Calculated properties

At the optB86b-vdW level, ZrSiTe (P4/nmm) shows a calculated energy gap of 0.00 eV.
At the HSE06 level, S2O3Cl4 (P3) shows a calculated energy gap of 3.37 eV.